We ran SevenNet-0 (machine-learned potential) on InAl2As2Bi (P3m1, trigonal) (keeping the InAl2As2Sb lattice) and found that its minimum optical phonon frequency ω_min at the Γ point (imaginary modes negative) is 35.53 1/cm.
We ran r²SCAN on In2AlGaB2N6 (P1) and found that its minimum optical phonon frequency ω_min at the Γ point (imaginary modes negative) is 118.5 1/cm.
When 2H-ScCuO2 (P6_3/mmc, hexagonal) (-1% strain applied along the [0001] axis) is calculated with PBEsol, the minimum optical phonon frequency ω_min at the Γ point (imaginary modes negative) is 44.86 1/cm, the relative permittivity εr (electronic contribution, averaged over directions) is 6.097, the polarization-averaged long-wavelength refractive index is 2.469 and the birefringence n∥ − n⊥ relative to the optic axis is -0.172.
When Ag3SbO4 (P-43n) (+2% uniaxial strain along [110]) is calculated with PBEsol, the minimum optical phonon frequency ω_min at the Γ point (imaginary modes negative) is 23.93 1/cm.
When AsTe2 (C2/m) is calculated with LDA, the minimum optical phonon frequency ω_min at the Γ point (imaginary modes negative) is 46.96 1/cm.
When LaZnAs (P63/mmc) is calculated with optPBE-vdW, the minimum optical phonon frequency ω_min at the Γ point (imaginary modes negative) is -41.80 1/cm.
When BeCdSe2 (Cm, monoclinic) (under biaxial strain of -0.75% in the (010) plane) is calculated with PBEsol, the minimum optical phonon frequency ω_min at the Γ point (imaginary modes negative) is 37.31 1/cm, the relative permittivity εr (electronic contribution, averaged over directions) is 7.004 and the polarization-averaged long-wavelength refractive index is 2.646.
When CsK2RhCl6 (R-3) (at 6 GPa) is calculated with SevenNet-0 (machine-learned potential), the minimum optical phonon frequency ω_min at the Γ point (imaginary modes negative) is 30.82 1/cm.
We ran rVV10 on HfZrNbTe6 (P3m1) and found that its minimum optical phonon frequency ω_min at the Γ point (imaginary modes negative) is 20.39 1/cm.
We ran PBEsol on ZnAgAsO4 (Cmcm) and found that its minimum optical phonon frequency ω_min at the Γ point (imaginary modes negative) is 27.55 1/cm.
When Rb2TeF4Br2 (I4/mmm) is calculated with SevenNet-l3i5 (machine-learned potential), the minimum optical phonon frequency ω_min at the Γ point (imaginary modes negative) is 28.24 1/cm.
When Cs2NaCdF6 (Fm-3m, cubic) (at 4 gigapascals) is calculated with vdW-DF-C09, the minimum optical phonon frequency ω_min at the Γ point (imaginary modes negative) is 79.80 1/cm.
When D022 niobium trialuminide (-1.5% strain applied along the [100] axis) is calculated with r²SCAN, the minimum optical phonon frequency ω_min at the Γ point (imaginary modes negative) is 176.1 1/cm.
We ran r²SCAN on Sr4ZrPb3O12 (P-1) and found that its minimum optical phonon frequency ω_min at the Γ point (imaginary modes negative) is 74.96 1/cm, its relative permittivity εr (electronic contribution, averaged over directions) is 5.061 and its polarization-averaged long-wavelength refractive index is 2.250.
When Ag2InSnSb2 (R3m, rhombohedral) is calculated with HSE06, the minimum optical phonon frequency ω_min at the Γ point (imaginary modes negative) is 31.95 1/cm.
When VNb2C2 (R-3m, rhombohedral) is calculated with MACE-MPA-0 (machine-learned potential), the minimum optical phonon frequency ω_min at the Γ point (imaginary modes negative) is 127.1 1/cm.